Q: What does PBEsol give for wurtzite AlN doped with In (25% of all cation sites), with the dopants filling adjacent c-planes in sequence (σ = 0, Al36In12N48 cell, lowest unconstrained +P → −P path found for 48 f.u.) (remark: not checked against measurements)?
A: The polarization switching barrier is 91.8 meV per formula unit.

Q: What does r²SCAN give for an unsupported nanowire of diameter 2.11 nm with its axis along [111], made of cubic Mo (Im-3m, #229) (61-atom repeat unit) (remark: this method missed its lab check on elements' work functions)?
A: The WF is 4.43 eV.

Task: estimate the HSE06 on r2SCAN geometries result for a Zn atom (neighbours O at 1.90, 1.92 and 1.98 Å; H at 1.72 Å; nearest metal Ga at 2.85 Å; 1.72 Å from the defect) at interstitial H (charge 0; as H on metal; nearest metals Zn at 1.6 Å, Zn at 1.7 Å, Zn at 2.6 Å, Zn at 2.7 Å and Ga at 3.3 Å) in amorphous Ga-Zn-O with Ga:Zn = 1:5 (remark: a learned potential made the glass; the structure isn't a minimum in HSE06; this form is never the stable one in HSE06).
Answer: s contribution to the local spin moment in the PAW sphere -0.011 electrons, p-projected spin density integrated over the atomic PAW sphere 0.006 electrons and l = 2 spin population in the atom's PAW augmentation sphere 0.048 electrons

Q: What does LC-ωPBE-D3(BJ)/SMD//B3LYP-D4 give for the breaking of the Si–Cl bond in Si(OH)3-Cl by aqueous HF2⁻ (3 extra explicit H2O, [etchant] = 1 M, direct, adduct-free alternative to the lowest pathway found) (remark: this method missed its lab check)?
A: The ΔG‡ at 25 °C (maximum rise in G from the reactants or any prior minimum) is 43.3 kJ mol⁻¹.

Task: estimate the harmonic transition-state theory on rev-vdW-DF2 result for the reaction Co(CH2CHCH2)* → Co* + CH2CHCH2* on Co/Si-terminated CoSi(100) precovered with 8.5 SiCl per nm² (1.17 nm² surface supercell) (remark: this method missed its lab check on clean surfaces' barriers; the search may have missed a lower arrangement of the layer; a lower path may have been missed; no saddle, and the path may rise further).
Answer: log10 of the forward rate constant in s⁻¹ at 200 °C 7.2, log10 of the forward rate constant in s⁻¹ at 300 °C 8.4 and log10 of the forward rate constant in s⁻¹ at 400 °C 9.1

Task: estimate the RPBE//rev-vdW-DF2 result for the reaction Si(CH3)2(OC(CF3)(CHC(CF3)(O)))* → Si(CH3)(OC(CF3)(CHC(CF3)(O)))* + CH3* on Ir(111) (remark: not checked against measurements).
Answer: reaction energy with each species adsorbed separately -0.27 eV

Task: estimate the PBEsol ΔSCF on r2SCAN+rVV10 geometries result for a Si atom (in C4H13NSi2; bonded to N and 3 C) of reacted SiMe3(NHSiMe3) (split into C4H13NSi2 (on Rh) and 2 × CH3 (on Rh)) on Rh(111) (clean surface) (surface coverage 1.01 nm⁻²) (remark: not checked against measurements; other products may be lower; the hole is probably overscreened in this small cell).
Answer: core-level Si 2p3/2 binding-energy shift (relative to Si bonded to N and 3 C in gaseous SiMe3(NHSiMe3), after adding the adsorbate-free surface's work function) 0.22 eV

Task: estimate the r2SCAN on r2SCAN+rVV10 geometries result for a substrate-free Hf0.5Zr0.5O2 film 6 cation layers thick, cut parallel to the (001) plane of the tetragonal P42/nmc crystal (Miller indices referred to a 3.6 × 3.6 × 5.2 Å cell, alternating Hf and Zr planes, 2 NH3 adsorbed per 26 Å² cell on each surface) (remark: not checked against measurements; it may have no barrier to the lower form; sensitive to the arrangement of H; only metastable).
Answer: magnitude of the vacuum-level offset between the two faces 0.00 eV

Q: What does PBE0-D3(BJ)/SMD//B3LYP-D4 give for the aqueous cleavage of the Sn-O bond of Sn(OH)3-OGa(OH)2(H2O) (a cluster model of an oxide of In, Ga, Zn or Sn, such as IGZO or ITO) by HF2⁻ (3 added explicit waters, c(etchant) = 1 mol/L, via initial addition of the new group to the metal) (remark: this method missed its lab check; includes the metal's uptake of water; the metal may hold too few waters; forms with a further bridge, which can be much lower, were left out)?
A: The complexation free energy at 25 °C (reactant complex minus separated reactants) is -53.1 kJ mol⁻¹, the free energy of the Sn–F bond-forming transition state TS1 relative to the isolated reactants at 25 °C is -10.8 kJ mol⁻¹, the Gibbs energy with respect to the infinitely separated reactants of the intermediate with the bond intact and a new group other than water coordinated to the metal at 25 °C is -77.6 kJ mol⁻¹, the G(TS2) − G(separated reactants) for the Sn–O bond-breaking step at 25 °C is -38.1 kJ mol⁻¹ and the product-complex free energy at 25 °C, referenced to the free reactants is -87.6 kJ mol⁻¹.

Task: estimate the HSE06 on r2SCAN+rVV10 geometries result for a free-standing (110) film of 8 cation layers cut from cubic (fluorite, Fm-3m) CeO2 (in-plane lattice relaxed, with areas as cut, bare) (remark: not checked against measurements; the k-mesh can miss a band edge).
Answer: depth of the bulk conduction band minimum below the mean vacuum level of the two faces 2.63 eV

Task: estimate the PBE0-D3(BJ)//ωB97X-D3(BJ) result for the gas-phase DEA reaction NH2 + e⁻ → NH + H⁻ (remark: not checked against measurements).
Answer: 0 K thermochemical limit for the reaction 3.32 eV

Task: estimate the transition-state theory on r2SCAN+rVV10 result for MoO2Cl2 adsorbed on a full inhibitor layer of aniline (bound by aniline + OH* → C6H6N* + H2O; 2.3 per nm²) on hydroxylated monoclinic ZrO2(-111), with 4.5 bridging OH per nm² (1.33 nm² cell) (remark: not checked against measurements; with estimated vibrations).
Answer: Arrhenius E_des for intact molecular desorption at 400 °C 2.14 eV, log10 of the frequency factor for molecular desorption in s⁻¹ at 400 °C 18.7, log10[k_des,mol (s⁻¹)] at 250 °C -1.9, log10[k_des,mol (s⁻¹)] at 400 °C 2.7 and log10[k_des,mol (s⁻¹)] at 550 °C 5.6

Q: What does HSE06 ΔSCF on r2SCAN geometries give for an In atom (neighbours O at 2.07, 2.10, 2.12, 2.13 and 2.15 Å; nearest metal Zn at 3.04 Å) in amorphous In-Zn-O with In:Zn = 1:5 (quenched, defect-free, sample ID 2) (remark: not checked against measurements; a learned potential made the glass)?
A: The In 3d core-level binding energy shift relative to the In average in the defect-free film is -0.14 eV.

Task: estimate the r²SCAN result for an In atom (neighbours O at 2.09, 2.11, 2.16 and 2.34 Å; nearest metal Ga at 3.05 Å; 3.05 Å from the defect) with the most spin in its sphere at an O vacancy holding one H (charge 0; as H on metal; the missing O was bonded to 1 In, 1 Ga and 1 Zn; nearest metals Ga at 1.7 Å, Zn at 1.9 Å, Zn at 2.9 Å, In at 3.1 Å and In at 3.6 Å) in amorphous InGaZnO4 with a low mass density of 5.24 g cm⁻³ (remark: a learned potential made the glass; it may ionize in a larger cell).
Answer: s contribution to the local spin moment in the PAW sphere 0.137 electrons, p-projected spin density integrated over the atomic PAW sphere 0.059 electrons and l = 2 spin population in the atom's PAW augmentation sphere 0.000 electrons

Task: estimate the HSE06 ΔSCF on r2SCAN+rVV10 geometries result for a Si atom (in F3Si; bonded to 3 F, and to N of the surface) of reacted SiF4 (split into F3Si (on N) and F (on Si)) on a-Si3N4 surface at coverages of 4.3 nm⁻² for NH2 and 4.3 nm⁻² for NH (surface coverage 0.86 nm⁻²) (remark: its lab check passed, but had no case like this; one small patch, and a learned potential made the glass; the surface is metastable, as it has a lower form; other products may be lower).
Answer: Si 2p3/2 binding energy (referenced to the vacuum level of the adsorbate-free surface, calibrated to one measured line) 108.00 eV and Si 2p3/2 core-level shift with respect to the substrate line 2.73 eV

Task: estimate the PBEsol (partly with r2SCAN force constants) + T-matrix and Boltzmann transport result for Co at the In position in bixbyite In2O3 (Ia-3, #206) (indium site of S6 point symmetry, uncharged, [defect] = 1 × 10²⁶ m⁻³) (remark: the same calculation in r2SCAN missed its lab check).
Answer: average phonon-defect scattering rate at 0.5 THz due to the mass difference only 0.0040 ns⁻¹, average phonon-defect scattering rate at 1 THz due to the mass difference only 0.062 ns⁻¹, average phonon-defect scattering rate at 1.5 THz due to the mass difference only 0.31 ns⁻¹, average phonon-defect scattering rate at 2 THz due to the mass difference only 1.1 ns⁻¹, average phonon-defect scattering rate at 3 THz due to the mass difference only 10 ns⁻¹ and average phonon-defect scattering rate at 4 THz due to the mass difference only 23 ns⁻¹

Task: estimate the r2SCAN+rVV10 result for zinc blende GaN with Ca on 33.3% of the cation sites and Ta on 16.7% of the cation sites (stress-free, one quasi-random Ga24Ca16Ta8N48 cell).
Answer: effective coordination number of Ga 3.7, average bond length lav of Ga 1.965 Å, effective coordination number of Ta 3.8, average bond length lav of Ta 1.940 Å, effective coordination number of Ca 3.9 and average bond length lav of Ca 2.303 Å

Task: estimate the a collision-limit estimate on r2SCAN-D4//PBE0-D3(BJ) result for the gas-phase reaction SnH3(SH) → SnH3 + SH (remark: not checked against measurements).
Answer: log10 k∞ (s⁻¹), upper bound, 200 °C -15.7, log10 k∞ (s⁻¹), upper bound, 300 °C -10.1 and log10 k∞ (s⁻¹), upper bound, 400 °C -6.1

Task: estimate the PBEsol ΔSCF on HSE06 geometries result for an O atom (bonded to 4 Hf at 2.11 to 2.39 Å; 2.6 Å into the amorphous HfO2 from the interface) in a stack of a-HfO2/a-SiO2 stack (model 2) (remark: atoms' shifts narrowly missed their lab check; one small model of the interface).
Answer: oxygen 1s binding energy minus its average over the interior of the amorphous HfO2 layer 0.06 eV, O 1s binding-energy shift in the initial-state approximation, referenced to the mean line inside the amorphous HfO2 layer 0.07 eV and O 1s binding-energy shift due to final-state effects (reference: average line inside the amorphous HfO2 film) -0.01 eV

Task: estimate the B2GP-PLYP-D3(BJ)//ωB97X-D3(BJ) result for the gas-phase dissociative electron attachment e⁻ + EtOH → CH2OH⁻ + CH3 (parent molecule: ethanol) (remark: not checked against measurements).
Answer: 0 K thermochemical limit for the reaction 3.89 eV

Q: What does PBE0-D3(BJ)//ωB97X-D3(BJ) give for the gas-phase dissociative ionization e⁻ + SiMe2(OEt) → SiMe(OEt)⁺ + CH3 + 2 e⁻ (remark: not checked against measurements)?
A: The 0 K thermochemical limit for the reaction is 9.98 eV.

Task: estimate the PBE0-D3(BJ) result for the gas-phase reaction Fe(Me-amd)3 → Fe(Me-amd)2 + Me-amd (Me-amd: N,N'-dimethylacetamidinato) (remark: not checked against measurements; a ground state's spin is unsure).
Answer: BDE_298 176.7 kJ mol⁻¹ and entropy of reaction at 298 K and 1 bar 180 J/(mol K)

Task: estimate the HSE06 ΔSCF result for a Si atom (bonded to 3 O at 1.62 to 1.64 Å and 1 Si at 2.43 Å; 1.3 Å from the defect's centre; 2.9 Å into the amorphous SiO2 from the interface) at an O vacancy (charge 0; 3.9 Å into the amorphous SiO2 from the interface) in a stack of SiO2 on Si(001) (model 2) (remark: atoms' shifts narrowly missed their lab check; one small model of the interface; the frozen core made Si's shifts 12% too large in test molecules).
Answer: Si 2p CLS vs. the same atom with the defect absent -0.49 eV

Task: estimate the r²SCAN result for a free-standing 0.84 nm thick (001) film of NiSi (Pnma) (12 atomic layers, both faces Si-terminated and cut 0.59 Å above the next Ni layer, with 5.9 N atoms/nm² adsorbed in an ordered layer on the top face, 300 K, current along [010], by projection on atomic spheres).
Answer: fraction of the ballistic conductance carried by layer 6 from the top (Ni) 9.8 %, fraction of the ballistic conductance carried by layer 7 from the top (Ni) 8.7 %, fraction of the ballistic conductance carried by layer 8 from the top (Si) 2.6 %, fraction of the ballistic conductance carried by layer 9 from the top (Si) 2.2 %, fraction of the ballistic conductance carried by layer 10 from the top (Ni) 8.9 % and fraction of the ballistic conductance carried by layer 11 from the top (Ni) 11.4 %

Task: estimate the PBEsol on rescaled r2SCAN geometries result for the substitutional Mn-Mn pair on Al sites in cubic Al (Fm-3m, #225) (108-site supercell, 3.96 Å apart, on lattice sites 3.99 Å apart, sharing 4 host neighbours, parallel moments) (remark: the same calculation in r2SCAN missed its lab check on indium's pairs in Cu and Ag; takes r2SCAN's k-mesh correction, which is too large for this functional; may not be converged with the k-mesh).
Answer: binding energy (positive for attraction) 0.001 eV

Task: estimate the HSE06 result for a C atom (bonded to 3 Si at 2.00 to 2.01 Å; 0.0 Å from the defect's centre; 0.3 Å into the amorphous SiO2 from the interface at the Si face (0001) of 4H-SiC) at a C dangling bond (backed by three Si, a C adatom on the hollow site) (charge +1; 0.3 Å into the amorphous SiO2 from the interface at the Si face (0001) of 4H-SiC) in a stack of model 3 of SiO2 on polar 4H-SiC surfaces (remark: one small model of the interface).
Answer: ground-state IAO charge of C -0.42 e

Task: estimate the r2SCAN-D4/SMD//B3LYP-D4 result for the aqueous reaction of the HF2⁻ anion with Zn(OH)(H2O)2-OIn(OH)2(H2O) (a model cluster for oxides of In, Ga, Zn or Sn, including IGZO and ITO) that breaks the Zn-O bond (3 added explicit waters, c(etchant) = 1 mol/L, via initial addition of the new group to the metal) (remark: this method missed its lab check; includes the metal's uptake of water; the metal may hold too few waters; forms with a further bridge, which can be much lower, were left out).
Answer: complexation free energy at 25 °C (reactant complex minus separated reactants) -40.1 kJ mol⁻¹, free energy of the Zn–F bond-forming transition state TS1 relative to the isolated reactants at 25 °C -10.0 kJ mol⁻¹, relative free energy ΔG of IM1 at 25 °C (bond still intact, new ligand other than water at the metal centre, separated reactants taken as zero) -52.1 kJ mol⁻¹, ΔG‡(TS2) with respect to the separated reactants for Zn–F bond formation at 25 °C -35.1 kJ mol⁻¹, ΔG(IM2) relative to isolated reactants (bond unbroken, new metal-bound group other than H₂O, T = 25 °C) -42.0 kJ mol⁻¹ and Gibbs free energy of TS3 (Zn-O bond cleavage) relative to the separated reactants at 25 °C -13.5 kJ mol⁻¹

Q: What does HSE06 give for amorphous indium gallium oxide (In:Ga = 2:1 in atomic ratio) with interstitial hydrogen (mean of 3 sites, each with 3 In nearest neighbours) (remark: a learned potential made the glass; not checked against measurements; in r2SCAN it would probably ionise first at some sites)?
A: The lowest single-jump barrier, M–H → M′–H, charge -1 is 0.72 eV.

Q: What does r2SCAN+rVV10 give for rock salt-type GaN:Li,Nb (12.5% Li, 12.5% Nb, relative to all cations) (fully relaxed Ga36Li6Nb6N48 supercell, one special quasi-random structure) (remark: not checked against measurements)?
A: The unit-cell dimension a is 4.255 Å.

Q: What does r2SCAN+rVV10 give for one Cs atom on free-standing monolayer 1H-WS2 with two neighbouring empty S columns (where it lands, in a periodic sheet of 77 atoms)?
A: The highest occupied level relative to vacuum on the atom side is -4.40 eV and the LUMO level, with the atom-side vacuum level as zero is -3.93 eV.

Task: estimate the PBEsol (partly with r2SCAN force constants) + T-matrix and Boltzmann transport result for Zn at the Si position in 3C-SiC (1E20 defects/cc, defect charge -2, free-carrier scattering off) (remark: the same calculation in r2SCAN missed its lab check on dopants that give free carriers; the defect's scattering is probably a little low).
Answer: average phonon-defect scattering rate at 2 THz 0.26 ns⁻¹, average phonon-defect scattering rate at 3 THz 2.4 ns⁻¹, average phonon-defect scattering rate at 4 THz 25 ns⁻¹, average phonon-defect scattering rate at 6 THz 170 ns⁻¹, average phonon-defect scattering rate at 8 THz 80 ns⁻¹ and average phonon-defect scattering rate at 12 THz 95 ns⁻¹

Task: estimate the rev-vdW-DF2 result for HCOO on Ni(111) (0.85 nm² surface supercell) (remark: not checked against measurements).
Answer: average formation energy ΔE_form per adsorbed species at 1.2 adsorbates/nm², with gaseous H2O, CH4 and H2 as references 1.13 eV, average formation energy ΔE_form per adsorbed species at 2.4 adsorbates/nm², with gaseous H2O, CH4 and H2 as references 1.12 eV, average formation energy ΔE_form per adsorbed species at 3.5 adsorbates/nm², with gaseous H2O, CH4 and H2 as references 1.12 eV, average formation energy ΔE_form per adsorbed species at 4.7 adsorbates/nm², with gaseous H2O, CH4 and H2 as references 1.12 eV, average formation energy ΔE_form per adsorbed species at 5.9 adsorbates/nm², with gaseous H2O, CH4 and H2 as references 1.20 eV and average formation energy ΔE_form per adsorbed species at 7.1 adsorbates/nm², with gaseous H2O, CH4 and H2 as references 1.24 eV